Computed values

product complex of the gas-phase abstraction MoH2Cp2 + F → MoHCp2 + HF, doublet state; ωB97X-D3(BJ); interatomic distance R(Mo-H) for the bond cleaved during the reaction: 2.52 Å; Mo-H MBO (bond broken on reaction): 0.07; r(F–H) for the bond made in the reaction: 0.96 Å; F-H Mayer bond order (bond formed by the reaction): 0.89